Calculated properties

With GGA-PBEsol, we obtain for the trigonal Sn$_{2}$GeSeTe$_{2}$ (11-20) surface (space group #156) (6.5-Å-thick slab) an electron affinity of 4.2 eV.